Experimentally, undoped WS2 (P63/mmc) has a band gap of 1.35 eV (indirect, bulk). Ge incorporated on the S sublattice in 2H-tungsten disulfide (P6_3/mmc, no. 194) (1 out of 16) was studied in DD-r2SCANH, where its computed widest band gap in the vicinity of the Fermi level equals 0.708 eV.